Calculated properties

Crystal; Space group; Case; Functional; Remark; Result
amorphous InGaZnO4 of low density (5.53 g/cm³); -; "O atom (bonded to 4 In; 3.35 Å from the defect) at an O vacancy with one H 2.7 Å away (charge -1; as H on metal; the missing O was bonded to 2 In and 1 Zn; the metals nearest to the vacant site are Zn at 1.7 Å, In at 1.7 Å, In at 2.3 Å, Zn at 3.2 Å and In at 3.3 Å)"; DFT-r2SCAN; "not checked against measurements; a learned potential made the glass; metals trap two of the electrons, and in HSE06 such forms are almost never as stable as charge +1; without the cell's charged background, about 0.2 eV higher per unit of positive charge; with the core hole its sign may differ"; "O 1s BE shift (initial state only) vs. mean O BE of the defect-free film -0.56 eV; initial-state ΔBE(O 1s) vs. the same atom without the defect -0.20 eV"
Al(N(CH₃)₂)* decomposition to Al* and N(CH₃)₂* on aluminum-terminated Ni₂Al₃(10-11); -; -; rev-vdW-DF2; this method puts whole depositions too far uphill; energy of reaction with all species adsorbed separately -0.52 eV
AlAs; F-43m; B substituting for Al at the Al core of a 30° Shockley partial, Burgers vector 1/6⟨112⟩, line along ⟨110⟩, glide plane (111), core structure: glide set, with its core atoms paired along the line, one defect per 16.1 Å of line; dielectric-dependent r2SCAN hybrid on r2SCAN geometries; the same calculation in r2SCAN missed its lab check in Si; dislocation binding energy of the defect with charge 0, positive if attractive 0.75 eV
V₂AlC; P6₃/mmc; Mₙ₊₁AXₙ structure, (0001) plane sheared along [2-1-10], remaining stresses relaxed to zero; DFT-PBEsol; not checked against measurements; engineering shear strain at peak shear stress 14 %
AlN(0001) surface with three F atoms per four surface Al atoms; -; "surface Al atom (bonded to F and 3 N; 1.7 Å below the adsorbate-free surface's top heavy atom) beside intact adsorbed BCl3, surface coverage 1.00 nm⁻²"; PBEsol ΔSCF on r2SCAN+rVV10 geometries; "its lab check passed, but had no case like this; the slab has an unscreened polarization field; the slab's own field lowers the top's lines by roughly 0.55 eV against the substrate's; its calibration, in a metal, may not carry over; a bond of the surface opens"; BE(Al 2p3/2) relative to E_vac of the surface prior to adsorption (single-line experimental calibration) 79.54 eV
α-cristobalite SiO2(101) with 2.4 OSiMe3 and 2.4 OH per nm²; -; etch step (*O)Si(CH3)3 + HF(g) + MeOH(g) → (*O)SiF(CH3)2 + CH3OH(g) + CH4(g) (HF replacing CH3, with MeOH as the proton's relay), 1.63 nm² cell; r2SCAN+rVV10; this method missed its lab check on barriers; "activation barrier relative to the adsorbed state 2.20 eV; energy of the TS referenced to the separated reactants 0.84 eV; reverse reaction barrier with the products still adsorbed 3.63 eV"
aqueous cleavage of the Si-C bond of Si(OH)₃-C₂H₅ (a cluster model of a low-k film, as made or after a plasma) by acid hydrolysis with H₃O⁺; -; 1 M etchant, +3 explicit H2O, dissociative route; LC-ωPBE-D3(BJ)/SMD//B3LYP-D4; "this method missed its lab check; probably too high, as the hydronium must stay beside the bond"; "ΔG‡ at 25 °C (maximum rise in G from the reactants or any prior minimum) 173.4 kJ mol⁻¹; log10(k_Eyring/s⁻¹) per bond at 25 °C with 1 mol/L etchant -17.6"
the reactant complex of the gas-phase ligand exchange WH3(O)F + BH3 → WH4(O) + BH2F; -; singlet; ωB97X-D3(BJ) (ωB97X-V for some structures); -; entropy relative to the separated reactants at 298 K and 1 bar -149.1 J/(mol K)
near-interface O interstitial in HfO₂/Si(001); -; 0.5 Å into the amorphous HfO2 from interface 1, the upper (001) face of Si against HfO2, bonded to 1 Hf + 2 Si at charge 0, bonded to 1 Hf + 1 Si at charge -2; TASK; "one site in one model; includes a wider rearrangement of the stack; its rebonding leaves an atom further out short of a bond; the defect moves or rebonds away from this site; not converged with the cell's size; the same calculation in HSE06 missed its lab check"; Hubbard U of the defect level, U_eff, with q = -1 as the middle charge state -4.95 eV
β-Si₃N₄(0001) with NH₂ and NH coverages of 6.0 and 6.0 nm⁻²; -; "band of the Si-N stretch of NH2 bonded to Si (mixed with the motion of the slab's own bonds; one mode per cell) at the reacting site after the step N-HfCl3* + N2H4 → N-HfCl2(NHNH2)* + HCl (earlier: HfCl4 binds at N-H and loses Cl as HCl), cell area 1.5 nm²"; rev-vdW-DF2; "such values missed their lab check in r2SCAN+rVV10; the product may have lower forms"; harmonic vibrational frequency 869 cm-1
the gas-phase protolysis WO2(OH)Cl + H2O → WO2(OH)2 + HCl; -; -; ωB97M-V//ωB97X-D3(BJ); this method missed its lab check on activation energies; Δ‡H at 298 K (singlet PES, referenced to separated reactants) 35.9 kJ mol⁻¹
Ru(0001), with a quarter layer of O in hcp hollows (2×2); -; band of the C-H stretch of CH bonded to two C and Ru (8 modes per cell) at the reacting site after the step RuCp2 → C10H9Ru* + H* (RuCp2 dissociates at a C-H bond of a ring), cell area 1.0 nm²; rev-vdW-DF2; the product may have lower forms; bond length averaged over the stretching bonds 1.089 Å